First-principles data

RuSn2 (I4/mcm), -1.6% uniaxial strain along [100] by rSCAN => calculated bandgap 0.00 eV
tetragonal Li₂BrI (P4/mmm) by RPA@r²SCAN (remark: doubtful: it includes the strain energy of another functional's geometry) => formation enthalpy -1.67 eV atom⁻¹
W5Mo3 (P4/mmm) by DFT (PBEsol) => average volume per atom 15.6 Å³/atom
orthorhombic Pd₅Co (Cmmm) by WC => net spin moment 0.63 μB/atom
rhombohedral ZrKS₂ (R-3m) by HSE12s => near-Fermi-level density of states (DOS, window half-width ≈ 0.2 eV) 0.354 states/eV per atom, average Fermi velocity 5.800 10⁵ m/s
tetragonal NiPt₄Fe₅ (P4/mmm) by HSE12s => near-Fermi-level density of states (DOS, window half-width ≈ 0.2 eV) 0.400 states/eV per atom, spin polarisation of the electronic states near the Fermi level -47.65 %, largest atomic spin magnetic moment 3.554 Bohr magnetons
VPd3 (Pm-3m), +1% biaxial strain in the (001) plane, other dimensions held by rSCAN (remark: doubtful: the cells may be in different spin or electronic states, so their differences needn't come from the stated change) => net spin moment 0.35 μB/atom
monoclinic NbTaY₂O₈ (P2) by DFT (LDA) (remark: doubtful: it includes the strain energy of another functional's geometry) => formation enthalpy -3.62 eV atom⁻¹
monoclinic Ni₃Pd₂Co₂ (Cm), +1.5% shear, axes [010] and [100] by DFT (r2SCAN) => net spin moment 0.95 μB/atom
tetragonal AlGeTaO₆ (P4₂nm), +3% strain along [001], no Poisson relaxation by r²SCAN0 => calculated E_g (direct) 4.684 eV
tetragonal NiLuC₂ (P4/nmm) by DFT (r2SCAN) => B_0 192 GPa
tetragonal Al₆MnLa (P4/mmm), antiferromagnetic order between adjacent (100) planes by DFT (PBEsol) => average volume per atom 19.0 Å³/atom
rhombohedral AlCoSr₂ (R3m) by DFT (r2SCAN) => calculated bandgap 0.00 eV
orthorhombic LuGeSi (Cmcm), constrained to the YGeSi lattice by HISS => calculated bandgap 0.00 eV
Cd2Zn3Se3Te2 (R3m), at 2 GPa by hybrid DFT (HSE06) => ΔV/V_0 -3.614 %
tetragonal In₄PdSc₅ (P4/mmm) by PET-OMAD-S (machine-learned potential) => isotropic shear modulus μ (Hill approximation) 34.47 GPa, E_Hill 89.59 GPa, elastic stiffness constant C11 111.4 GPa, elastic stiffness constant C12 44.61 GPa, elastic stiffness constant C13 66.43 GPa, elastic stiffness constant C33 92.89 GPa
orthorhombic Cu₅Au₆ (Immm) by DFT (PBEsol) => average volume per atom 15.0 Å³/atom
tetragonal NiCo₂Mn (P4/mmm) by r²SCAN+rVV10 (remark: not the ground state; doubtful) => average volume per atom 10.1 Å³/atom
trigonal PtCo₈Nb₃ (P3m1), under 12 GPa by MGGAC => net spin moment 1.10 μB/atom
MgMnRh2 (Fm-3m), on the lattice of MgTaRh2 by LAK => near-Fermi-level density of states (DOS, window half-width ≈ 0.2 eV) 0.807 states/eV per atom, average Fermi velocity 3.681 10⁵ m/s, spin polarisation of the electronic states near the Fermi level 33.09 %, largest atomic spin magnetic moment 4.040 Bohr magnetons
tetragonal AlZn₄Sc₅ (P4/mmm) by hybrid DFT (HSE06) => B_0 79 GPa
orthorhombic C₆H₃I₃ (P2₁2₁2₁), under 3 GPa by PET-MAD-S 1.6+D3(BJ) (machine-learned potential) => min. optical phonon freq. at Γ (imag. as negative) 32.89 cm⁻¹
rhombohedral RuFe₂B₃ (R32) by HISS => near-Fermi-level density of states (DOS, window half-width ≈ 0.2 eV) 0.236 states/eV per atom
V2FeCo3 (C2) by PET-OMat-S (machine-learned potential) => isotropic shear modulus μ (Hill approximation) 61.71 GPa, E_Hill 165.7 GPa, Hill-averaged Poisson ratio 0.343, aggregate compressional wave velocity V_P 5.658 km/s, polycrystalline shear wave velocity 2.769 km/s, Θ_D (elastic) 410.2 K
monoclinic BiSn₂Pd₈ (C2/m), +1.6% strain along [100], no Poisson relaxation by PET-OMAD-S (machine-learned potential) => energy difference ΔE with respect to the unstrained lattice 2.166 meV atom⁻¹, uniaxial stress (+ tensile, − compressive) 2.575 GPa
monoclinic In₄Ag₃ (C2/m) by TM => average volume per atom 22.6 Å³/atom
orthorhombic AlPtCoRh (Pmmm), up-up-down magnetic order by DFT (PBEsol) => mean nearest-neighbour (NN) spacing 2.590 Å
orthorhombic PtNO₂F₆ (Cmmm), under 2 GPa by DFT (LDA) => near-Fermi-level density of states (DOS, window half-width ≈ 0.2 eV) 0.868 states/eV per atom, largest atomic spin magnetic moment 0.000 Bohr magnetons
tetragonal AuTlSe (P4/nmm) by BEEF-vdW (remark: doubtful: it relaxed to a cell whose proportions differ from the given one's by over 8%; without LO-TO splitting) => highest-frequency Γ mode without LO–TO splitting 122 cm⁻¹
C10H14MgN4O8 (P-1), at 1 GPa by rVV10 (remark: doubtful) => electron effective mass 2.70 mₑ
tetragonal Ag₆SrSi₂ (P4/mmm) by PET-OMAD-S (machine-learned potential) => B_0 89 GPa
C24H12Cl6 (P-1) by HSE06+D3(BJ) (remark: doubtful: it includes the strain energy of another functional's geometry) => formation enthalpy 0.06 eV atom⁻¹